First-principles data

Bi2AuO5 [P4/ncc], 197Au Mössbauer spectrum by DFT (r2SCAN) → quadrupole splitting (Au) 0.13 mm/s, field gradient Vzz (Au) 1.26 ×10²¹ V/m², field gradient's asymmetry (Au) 0.00
ZnIr$_2$Ta [Pmmm, No. 47], recoil-free γ-ray resonance absorption by iridium-193 by DFT (r2SCAN) → quadrupole splitting (Ir) 2.73 mm/s, field gradient Vzz (Ir) 17.7 ×10²¹ V/m², field gradient's asymmetry (Ir) 0.01